We ran DFT-r2SCAN on Sc$_{11}$Ir$_{4}$In$_{9}$ (space group Cmmm, #65) and found that its minimum Sc–Ir interatomic distance is 2.63 Å, its minimum Ir–In interatomic distance is 2.92 Å and its minimum Sc–In interatomic distance is 3.02 Å. When LiCuCrF$_{6}$ (space group C2/c, #15) is calculated with r²SCAN+U, the computed electronic band gap is 0.92 eV. We ran DFT-r2SCAN on Lu$_{2}$Zr$_{2}$O$_{7}$ (space group C2/m, #12) and found that its average Bader volume per Lu atom is 12.9 Å3, its average Bader volume per Zr atom is 11.6 Å3 and its average Bader volume per O atom is 17.8 Å3. We ran DFT-r2SCAN on Ca2PtCu2 (space group Immm) (remark: metallic, and in good metals electrons carry most of the heat) and found that its B/G ratio is 2.90, its longitudinal acoustic velocity is 3.92 km/s, its transverse acoustic velocity is 1.90 km/s, its Debye sound velocity v$_{D}$ is 2.14 km/s, its Debye characteristic temperature is 236 K and its theoretical minimum κ$_{L}$ is 0.59 W m⁻¹ K⁻¹.